First-principles data

TASK run on N vacancy near the interface of SiO2 on Si3N4 (model 2), 4.9 Å from interface 2 in a-Si₃N₄, coordinated by 3 Si (remark: one site in one model; a metastable level in HSE06; not converged with the cell's size; the same calculation in HSE06 missed its lab check) finished: E(+1/0) − EV, with EV of amorphous Si₃N₄ = 2.30 eV, E(0/-1) − EV, with EV of amorphous Si₃N₄ = 1.66 eV, E(-2/-3) − EV, with EV of amorphous Si₃N₄ = 2.76 eV